formula  method  smallest bond length between C of the adsorbate and Ir of the surface [Å]  smallest bond length between O of the adsorbate and Ir of the surface [Å]  longest carbon-carbon bond length in the adsorbate [Å]  C–O bond distance in the adsorbate [Å]
CCHCH2CHCCHCH2CO adsorbed on Ir(111)  rev-vdW-DF2  1.97  2.20  1.53  1.27